Simulation summary

Task: estimate the r2SCAN result for TbCo12B6 [R-3m].
Answer: resistivity times mean free path along worst axis 17.4 ×10⁻¹⁶ Ω m² and spin polarisation of current 54 %

Q: What does r2SCAN give for the Ti-Ni-Pd compound Ti3NiPd3 [C2/m]?
A: The resistivity times mean free path along worst axis is 23.3 ×10⁻¹⁶ Ω m² and the spin polarisation of current is 1 %.

Task: estimate the r2SCAN+rVV10 result for the europium silver antimonide EuAgSb [P63/mmc].
Answer: resistivity times mean free path along worst axis 165 ×10⁻¹⁶ Ω m² and spin polarisation of current 100 %

Q: What does r2SCAN give for the Ti-W-Ir compound TiW2Ir9 [P4/mmm]?
A: The resistivity times mean free path along worst axis is 15.4 ×10⁻¹⁶ Ω m².

Task: estimate the r2SCAN result for the Sr-Mg-Cu-Ga compound SrMgCu2Ga2 [P-3m1].
Answer: resistivity times mean free path along worst axis 83.7 ×10⁻¹⁶ Ω m²

Q: What does r2SCAN give for Ag2Au5Al2 [C2/m]?
A: The resistivity times mean free path along worst axis is 16.9 ×10⁻¹⁶ Ω m².

Task: estimate the r2SCAN result for the Sc-Zr-Ru compound ScZrRu [C2/m].
Answer: resistivity times mean free path along worst axis 18.0 ×10⁻¹⁶ Ω m²

Task: estimate the r2SCAN result for the gold tin phosphide AuSn2P [R-3m].
Answer: resistivity times mean free path along worst axis 12.6 ×10⁻¹⁶ Ω m²

Q: What does r2SCAN+rVV10 give for the strontium osmium oxide SrOs2O8 [C2/m]?
A: The resistivity times mean free path along worst axis is 74.4 ×10⁻¹⁶ Ω m² and the spin polarisation of current is 100 %.

Task: estimate the r2SCAN result for the Co-Ni-Pt compound CoNi2Pt [I4/mmm].
Answer: resistivity times mean free path along worst axis 6.64 ×10⁻¹⁶ Ω m² and spin polarisation of current 31 %

Q: What does r2SCAN give for BaCa2MgRh [P4/mmm]?
A: The resistivity times mean free path along worst axis is 27.1 ×10⁻¹⁶ Ω m² and the spin polarisation of current is 2 %.

Q: What does r2SCAN give for the lanthanum palladium platinum phosphide La2Pd3PtP4 [P-4m2]?
A: The resistivity times mean free path along worst axis is 52.6 ×10⁻¹⁶ Ω m².